DFT results

Crystal, Theory, Remark, Result
rhombohedral LiTaO3(11-20) on top of CaF2-type NiSi2(110), r2SCAN+rVV10, carriers leaked into the film; this method missed its lab check, electronic permittivity of the film along the normal 4.70
P4/nmm LaOF(100) on Pm-3m NiAl(110), r2SCAN+rVV10, an idealized interface; this method failed its lab check, inverse interface capacitance with relaxed ions 1.1 m²/F; added equivalent oxide thickness with relaxed ions 0.4 Å
rhombohedral GeSb2Te4(0001) on top of t-ZrO2(101), r2SCAN+rVV10, -, work of separation 0.33 J/m²; shortest distance across 3.22 Å; interface dipole -0.20 eV
sodalite-type Ca4Al6O13(100) on top of cubic Ge(100), r2SCAN+rVV10, -, work of separation 0.87 J/m²; shortest distance across 1.84 Å; interface dipole -2.02 eV
Fm-3m BaF2(111) on Fm-3m Al(111), r2SCAN+rVV10, this method missed its lab check, static permittivity of the film's bulk crystal along the normal 7.33; electronic permittivity of the film's bulk crystal along the normal 2.30
"largely disordered MoSr–a-ZrO2 interface, with 2 O/nm² at the interface", r2SCAN with HSE06 band edges, a learned potential made the glass; doubtful, hole barrier 4.379 eV
aluminum containing dissolved iridium at 850 kelvin, DFT (r2SCAN), -, free energy of segregation to grain boundaries -0.657 eV; segregation energy at the deepest site -0.826 eV; volume added per dissolved atom -7.568 Å³
a-Al0.9La0.1O1.5/1L MoS2 insulator-semiconductor interface, r2SCAN with hybrid band edges, a learned potential made the glass; this method failed its lab check, electron barrier 2.324 eV; hole barrier 2.651 eV
tetragonal TiSb2(110) on top of M-NdNbO4(010), r2SCAN+rVV10, this method failed a lab check: work of separation, work of separation 0.95 J/m²
film of Sb(0001) on polar orthorhombic hafnia-structured HfO2(100), r2SCAN+rVV10, -, spacing 2.36 Å
film of Pt3Sn(111) on corundum-structured Al2O3(01−12), r2SCAN+rVV10, this method failed a lab check: a work of adhesion's change between two substrates, work of separation 1.23 J/m²; work of adhesion (at most twice the metal's surface energy) 1.23 J/m²; contact angle 106 degrees
vertical WSSe/ZrS2 heterostructure of monolayers, r2SCAN+rVV10 with HSE06 band edges, -, electron barrier from the lower sheet into the upper 1.628 eV